Calculations on Co3(PO4)2·H2O (space group P21/c) with r2SCAN+U yield an elastic constant (C44) of 36.6 GPa, an elastic constant (C55) of 30.5 GPa, an elastic constant (C66) of 30.5 GPa, an elastic constant (C15) of 4.4 GPa, an elastic constant (C25) of 4.3 GPa and an elastic constant (C35) of 5.4 GPa.

Calculations on La2PdCu3Sn4 (space group P-4m2) with r2SCAN meta-GGA yield a permittivity at 633 nm (ε1) of -2.9 and a permittivity at 633 nm (ε2) of 18.